Computed values

- MoTi₂C₂ in C2/m, monoclinic: DFT (r2SCAN) compression modulus 196 GPa